Calculations on TiTa5Nb2 (I4/mmm, #139) with r2SCAN yield a states at the Fermi level per eV per atom of its element (Ti 3d) of 1.86, a states at the Fermi level per eV per atom of its element (Ta 5d) of 1.10 and a states at the Fermi level per eV per atom of its element (Nb 4d) of 0.98.